DFT results

Within HSE12s, the (001) surface of Y3AlSe2 (Immm) (12.7 Å film) is found to have a calculated band-gap energy of 0.00 eV.

A (10-10)-oriented surface of Zr2Ni4ZnAl (P-3m1, no. 164) (7.0 Å slab) was studied in MS-B86bl, where its calculated band-gap energy equals 0.00 eV.

Within PBEsol+DMFT, PdAu5 (P2/m, no. 10) is found to have a calculated band-gap energy of 0.00 eV.

Nb2Pd (Fmmm, no. 69) was studied in HISS+SOC, where its calculated band-gap energy equals 0.00 eV.

The (11-20) surface of InGa4P5 (R3m) (3.9 Å film) was studied in r2SCAN, where its calculated band-gap energy equals 2.18 eV.

Ba6Sr2Pd (Fm-3m, no. 225) was studied in HISS, where its calculated band-gap energy equals 0.00 eV.

A (001)-oriented surface of In2SnO5 (Cmcm, no. 63) (10.5 Å slab) was studied in HSE06, where its calculated band-gap energy equals 3.03 eV.

Within HSEsol, a (001)-oriented surface of PdCuSn (I4/mmm, no. 139) (20.3 Å slab) is found to have a calculated band-gap energy of 0.00 eV.